Simulation summary

Hf(CH3O)(MeCp)2 adsorbed on Hf/N-terminated HfN(100); rev-vdW-DF2; shortest Hf–N bond length between adsorbate and surface 2.39 Å; minimum Hf(ads)-Hf(surf) bond distance 3.36 Å; shortest C–Hf bond length between adsorbate and surface 2.60 Å; shortest H–Hf bond length between adsorbate and surface 2.23 Å; shortest O–Hf bond length between adsorbate and surface 2.12 Å; maximum Hf–C bond distance in the adsorbate 2.68 Å